BaLaSn$_{2}$N$_{3}$ (P1, no. 1) was studied in r2SCAN, where its atomic volume equals 25 Å3/atom. WNF (P21/c) was studied in r2SCAN, where its atomic volume equals 12 Å3/atom. ZrIBr (P31m, no. 157) was studied in r2SCAN, where its atomic volume equals 31 Å3/atom. Within r²SCAN+rVV10, GaNbWS$_{5}$ (P1, no. 1) is found to have an atomic volume of 20 Å3/atom. Within r2SCAN, Ta$_{2}$NbO$_{8}$ (P1, no. 1) is found to have an atomic volume of 13 Å3/atom. Within r2SCAN, WB$_{6}$ (P6$_{3}$/m, no. 176) is found to have an atomic volume of 8 Å3/atom. Within r2SCAN, Cr$_{7}$Ge (Pmma, no. 51) is found to have an atomic volume of 13 Å3/atom. Within r2SCAN, MnHf$_{3}$N$_{3}$ (P4/nmm, no. 129) is found to have an atomic volume of 12 Å3/atom.